Calculated properties

Task: estimate the r²SCAN result for bixbyite In2O3 (space group Ia-3).
Answer: formation energy -1.8 eV/atom
When it is measured, the formation enthalpy is -1.922 eV/atom (298 K).

Task: estimate the GGA-PBEsol result for O7TaY3 (space group Cmme).
Answer: formation energy -3.3 eV/atom

Task: estimate the optB88-vdW result for WSeTe (space group P-6m2).
Answer: formation energy -0.3 eV/atom

Task: estimate the DFT-LDA result for thallium fluorosilicate (Tl2SiF6) (space group Fm-3m).
Answer: formation energy -2.8 eV/atom

Q: What does r2SCAN+rVV10 give for Al2TaNbO8 (space group Cm) (remark: doubtful: it includes the strain energy of another functional's geometry)?
A: The formation energy is -3.2 eV/atom.

Q: What does GGA-PBEsol give for Ga3In4Sb7 (space group R3m) (R3m ordering, 29% unlike pairs)?
A: The formation energy is -0.1 eV/atom.

Q: What does r2SCAN+rVV10 give for Mg4Sn2SiGeO12 (space group R3)?
A: The formation energy is -2.5 eV/atom.

Task: estimate the PW91 result for α-cadmium(II) sulfate (remark: doubtful: it includes the strain energy of another functional's geometry).
Answer: formation energy -1.4 eV/atom
In experiments on it, the formation enthalpy is -933.4 kJ/mol (single crystal, 298 K).